DFT results

crystal & symmetry & system & theory & remark & result \\
\hline
Al(IO$_{3}$)$_{3}$ (aluminium iodate) & P6$_{3}$ & (11$\bar{2}$0) slab, terminated by O over IO, a half-occupied layer of O, O, 2 I, a half-occupied layer of O, O, O and O, from the bulk band edges & r2SCAN meta-GGA & - & E$_{vac}$ − E$_{CBM}$ 4.53 eV \\
C$_{11}$H$_{18}$CdO$_{10}$(100) surface & P$\bar{1}$ & terminated by O (out of H$_{2}$O) over H (out of CH$_{2}$), H (out of HO), CO$_{2}$ (out of CHO$_{2}$), H (out of CHO$_{2}$), O (out of HO), CH (out of CH$_{2}$), 2 H (out of H$_{2}$O) and 2 C & r2SCAN+rVV10 & - & specific surface energy 0.31 J m⁻² \\
ordered Mg$_{0.25}$Hg$_{0.75}$S(110) surface & P$\bar{4}$3m & terminated by MgHgS$_{2}$ over Hg$_{2}$S$_{2}$, from the bulk band edges & r2SCAN+rVV10 & - & E$_{vac}$ − E$_{CBM}$ 5.22 eV \\
hR3-calcium disilicide(0001) surface & - & terminated by Ca over Si & r2SCAN meta-GGA & - & work function Φ 3.64 eV \\
Li1 N1 Sr1(101) surface & P4$_{2}$/mmc & terminated by a half-occupied layer of Li over Sr & r2SCAN meta-GGA & - & specific surface energy 0.80 J m⁻² \\
Ga1 Rh1 Ru1 Ti1(100) surface & F$\bar{4}$3m & terminated by a half-occupied layer of RuRh over TiGa & r2SCAN meta-GGA & - & vertical relaxation of surface ruthenium (negative towards the centre of the slab) -0.25 angstrom; vertical relaxation of surface rhodium (negative towards the centre of the slab) -0.23 angstrom \\
Sc2S3 & Fddd & Mn on Sc's site, site 16g at 0.12 0.12 0.04 & r2SCAN with HSE06 band edges & - & ε(+1/0) − E$_{v}$ 0.70 eV; E$_{c}$ − ε(+1/0) 1.29 eV; ε(0/-1) − E$_{v}$ 1.19 eV; E$_{c}$ − ε(0/-1) 0.81 eV \\
YPt2B & P6222 & (10-11) surface, ending in half a plane of Y over YPt & r2SCAN meta-GGA & - & specific surface energy 1.84 J m⁻² \\
Ag1 B1 S2 & R3c & - & r2SCAN with HSE06 band edges & - & p-type doping limit above the VBM 0.04 eV; n-type doping limit below the CBM 1.42 eV \\
Mo2 O6 W1(110) surface & P4$_{2}$/mnm & terminated by O over 2 O, from the bulk band edges & r2SCAN+U & - & VBM depth below vacuum 6.26 eV \\
ordered Hf$_{0.75}$Zr$_{0.25}$O$_{2}$ & I$\bar{4}$2m & interchange of one Hf atom and one Zr atom, charge: 0 & r2SCAN meta-GGA & Another defect let the crystal relax to a form that is 22 meV per atom lower, so the crystal is unstable at 0 K, and these numbers are for the undistorted form & site-exchange energy for two neighboring atoms 0.00 eV \\
Ga7BN8 & Cm & Ga on N's site, site 4b at 0.08 0.28 0.53 & HSE06 hybrid DFT & further charges may be stable & zero-phonon line (ZPL) for hole capture at q = +1 1.85 eV; relaxation energy E$_{rel}$ (hole capture, initial charge +1) 0.84 eV; mean energy of the phonons coupled to hole capture by a centre of charge +1 50 meV; lower bound on the electron–phonon coupling strength (Huang–Rhys S) for hole capture at defect charge +1 16.8; classical activation energy for non-radiative capture of a hole by the defect with charge +1 0.30 eV; free-to-bound emission peak (radiative hole capture, initial q = +1) 1.01 eV \\
Bi6 Hf1 O16 P2 & C2 & small hole polaron & r2SCAN meta-GGA & - & trapping energy E$_{trap}$ 0.53 eV; height of the level above the top of the valence band 1.37 eV; lattice deformation energy 0.84 eV; barrier height for site-to-site hopping 0.53 eV \\
Ni4Ge3Si & P21/m & (001) surface, ending in Ge over Ni and Ni & r2SCAN meta-GGA & - & specific surface energy 1.53 J m⁻² \\
chalcopyrite silver gallium ditelluride & - & native Ga interstitial (Ga$_{i}$), Δμ at the growth limit of lowest defect ΔH$_{f}$ & r2SCAN+rVV10 with HSE06 band edges & - & formation energy for E$_{F}$ in the middle of the band gap 1.76 eV \\
Al8 Gd1 Mn4(110) surface & I4/mmm & terminated by 2 Mn over 2 Al & r2SCAN meta-GGA & - & work function Φ 4.00 eV \\
Bi14 Mo5 O36(100) surface & C2 & terminated by O over BiO, from the bulk band edges & r2SCAN meta-GGA & - & E$_{vac}$ − E$_{CBM}$ 3.81 eV \\
In$_{2}$Si$_{2}$O$_{7}$ (indium pyrosilicate) & C2/m & Si antisite on the In site (SiIn) & r2SCAN with HSE06 band edges & further charges may be stable & free-to-bound emission linewidth at room temperature (hole capture in charge state 0) 0.73 eV \\
SrB$_{2}$O$_{4}$ (strontium metaborate) & Pbcn & native Sr interstitial (Sr$_{i}$) & HSE06 hybrid DFT & further charges may be stable & ε(+2/+1) − E$_{v}$ 5.22 eV; E$_{c}$ − ε(+2/+1) 1.61 eV; ε(+1/0) − E$_{v}$ 5.43 eV; E$_{c}$ − ε(+1/0) 1.41 eV \\
Ba1 Pt2 S3(101) surface & P4$_{1}$2$_{1}$2 & terminated by a half-occupied layer of Pt over Ba, from the bulk band edges & r2SCAN meta-GGA & - & E$_{vac}$ − E$_{CBM}$ 2.71 eV \\
alpha-quartz germanium oxide & - & Hf–F defect pair (HfGe–FO) & HSE06 hybrid DFT & - & total magnetic moment in charge state +1 0 μ_B \\
Cu1 Se3 Th1 Tl1 & Cmcm & Mg incorporated on the Cu sublattice (MgCu) & r2SCAN+rVV10 with HSE06 band edges & further charges may be stable & free-to-bound emission linewidth at room temperature (hole capture in charge state 0) 0.32 eV \\
Ag1 Mo1 O6 P1 & P2$_{1}$/c & Cr incorporated on the Mo sublattice (CrMo), Wyck. 4e, frac. coords [0.14, 0.1, 0.89] & r2SCAN with HSE06 band edges & further charges may be stable & ε(0/-1) − E$_{v}$ 1.67 eV; E$_{c}$ − ε(0/-1) 1.69 eV; ε(-1/-2) − E$_{v}$ 3.09 eV; E$_{c}$ − ε(-1/-2) 0.27 eV \\
BaCu2Ge2O7 & Pnma & (100) surface, ending in O over BaGe2, 2 O and 4 O & r2SCAN meta-GGA & - & vertical relaxation of surface oxygen (negative towards the centre of the slab) -0.18 angstrom \\